Sn_Zn + H near the interface of amorphous Al2O3 on amorphous InGaZn4O7 (0.3 Å into the amorphous InGaZn4O7 from interface 1) was studied in r2SCAN meta-GGA (remark: one site in one model; a metastable level in HSE06; the glass itself may hold the carrier; the same calculation in HSE06 missed its lab check), where its (+2/+1) charge transition level above the VBM of amorphous InGaZn4O7 equals 0.64 eV.

In replacing Hf near the interface of an amorphous HfO2 layer on amorphous InGaZn4O7 (0.7 Å into the amorphous HfO2 from interface 1, at a site bonded to 5 O) was studied in HISS (remark: one site in one model; a metastable level in HSE06; the same calculation in HSE06 missed its lab check), where its (+1/0) charge transition level above the VBM of amorphous InGaZn4O7 equals 2.17 eV and its (0/-1) charge transition level above the VBM of amorphous InGaZn4O7 equals 1.94 eV.